Simulation summary

- C4H9N4Sb [P-1]: DFT-HSE06 theoretical band gap 3.5 eV
- CuNi3Co2 [P-3m1]: DFT-r2SCAN theoretical band gap 0.0 eV
- Al5S8 [F-43m]: DFT-HSE06 theoretical band gap 0.0 eV
- Cu3Ba2O4F2 [I4/mmm]: DFT-HSE06 theoretical band gap 2.5 eV
- PaScLi2S4 [P2/m]: DFT-HSE06 theoretical band gap 0.0 eV
- GaRu2LaC [Cmcm]: DFT-r2SCAN theoretical band gap 0.0 eV
- CrKCs2Cl6 [Fm-3m]: DFT-HSE06 theoretical band gap 4.3 eV
- YScTe2 [R-3m]: DFT-HSE06 theoretical band gap 0.0 eV